1. monoclinic HfO2 (P21/c), interstitial C, net spin 1 μB at charge +1 and 0 μB at charge 0: HSE06 + one-dimensional multiphonon theory (remark: near or past the s-wave limit, so it only shows fast capture; such values missed their lab check badly, and real capture can be far faster) electron capture cross section by direct multiphonon emission at 300 K for the defect in charge state +1 1.4e-14 cm², electron capture cross section by direct multiphonon emission at 150 K for the defect in charge state +1 1.9e-14 cm², electron capture cross section by direct multiphonon emission at 450 K for the defect in charge state +1 1.3e-14 cm², direct multiphonon electron capture coefficient at 300 K for the defect in charge state +1 1.3e-07 cm³/s, thermal activation energy of σn near 300 K, electron capture at q = +1 -0.01 eV